Computed values

Task: estimate the GGA-PBE result for the CoNiB (010) surface (Ima2) (5.0 Å film).
Answer: surface energy 2.68 J/m2

Task: estimate the GGA-PBE result for the ordered Ga0.5Al0.5As0.5Sb0.5 (11-20) surface (P3m1) (4.2 Å film).
Answer: E_vac − E_CBM 3.76 eV

Q: What does r²SCAN give for a neutral Th vacancy in ThSi2 (I41/amd) (30-atom cell)?
A: The density of electronic states g(E) within roughly 0.4 eV on either side of the Fermi level is 0.609 states/eV per atom.

Q: What does r²SCAN give for InGa2P3 (I-4m2)?
A: The calculated maximum gap around the Fermi energy is 1.617 eV and the calculated HOMO-LUMO gap is 1.617 eV.

Task: estimate the GGA-PBEsol result for the (11-20) surface of Zn2SSe (P3m1) (3.9 Å film).
Answer: surface energy 0.34 J/m2

Q: What does GGA-PBE give for the GaSn (10-10) surface (P6_3/mmc) (3.8 Å film)?
A: The calculated band gap is 0.00 eV.

Q: What does PET-OMAD-S (machine-learned potential) give for the ordered Ga0.8Al0.2As (100) surface (Imm2) (4.0 Å film)?
A: The surface energy is 0.58 J/m2.

Task: estimate the MS2 result for TiVO4 (I-4m2).
Answer: density of electronic states g(E) within roughly 0.4 eV on either side of the Fermi level 0.427 states/eV per atom, spin polarization near E_F 99.60 % and highest spin magnetic moment among all atomic sites 1.058 Bohr magnetons